{"compound": "Pt4InP", "space_group": "P4/mmm", "system": "neutral In vacancy, 24-atom cell, from the pure elements", "method": "DFT-PBEsol", "defect formation energy [eV]": 3.78}
{"compound": "VRu4Si3", "space_group": "P4/mmm", "system": "neutral Ru antisite on the vanadium site (Ru_{V}), 32-atom cell, μi = μi(pure element)", "method": "optB88-vdW", "remark": "doubtful: it includes the strain energy of another functional's geometry", "defect formation energy [eV]": 2.33}
{"compound": "K2RuO2F4", "space_group": "C2/m", "system": "neutral K vacancy (VK), 36-atom cell, μi = μi(pure element)", "method": "r2SCAN+D3(BJ)", "defect formation energy [eV]": 5.66}
{"compound": "Pb3SnSSe3", "space_group": "Amm2", "system": "neutral S antisite on the Sn site (SSn), 32-atom cell, μi = μi(pure element)", "method": "LAK", "remark": "doubtful: it includes the strain energy of another functional's geometry", "defect formation energy [eV]": 1.90}
{"compound": "La5Ru2Sn", "space_group": "Fmmm", "system": "neutral Ru-on-La antisite (site 3 of 3), 32-atom cell, from the pure elements", "method": "DFT-HSE06", "remark": "doubtful: it includes the strain energy of another functional's geometry", "defect formation energy [eV]": 1.99}
{"compound": "Sc6PtBi2", "space_group": "P31m", "system": "neutral Pt antisite on the Bi site (PtBi), 27-atom cell, μi = μi(pure element)", "method": "DFT-HSE06", "remark": "doubtful: it includes the strain energy of another functional's geometry", "defect formation energy [eV]": -0.68}
{"compound": "Ge5S2Se2Te", "space_group": "R3m", "system": "neutral S vacancy (site 1 of 2), 40-atom cell, from the pure elements", "method": "DFT-r2SCAN", "defect formation energy [eV]": 2.53}
{"compound": "ordered Mg0.4Cd0.2Zn0.4Se", "space_group": "I-4m2", "system": "neutral Cd antisite on the Zn site (CdZn), 30-atom cell, μi = μi(pure element)", "method": "DFT-PBEsol", "defect formation energy [eV]": 0.17}
{"compound": "Ag2SnTe3", "space_group": "Cc", "system": "neutral Sn self-interstitial (Sn_{i}), 36-atom cell, μi = μi(pure element)", "method": "DFT (LDA)", "remark": "doubtful: it includes the strain energy of another functional's geometry", "defect formation energy [eV]": 0.54}
{"compound": "Y8GeAs3Te3", "space_group": "R-3m", "system": "neutral H interstitial (H_{i}), 30-atom cell, μi = μi(pure element)", "method": "MS1", "remark": "doubtful: it includes the strain energy of another functional's geometry", "defect formation energy [eV]": -0.59}
{"compound": "ScPbIO6", "space_group": "P312", "system": "neutral O vacancy (VO), 27-atom cell, μi = μi(pure element)", "method": "optB88-vdW", "remark": "doubtful: it includes the strain energy of another functional's geometry", "defect formation energy [eV]": 0.99}
{"compound": "BaGaGeH", "space_group": "P3m1", "system": "neutral Ga vacancy (VGa), 36-atom cell, μi = μi(pure element)", "method": "DFT (LDA)", "remark": "doubtful: it includes the strain energy of another functional's geometry", "defect formation energy [eV]": 2.94}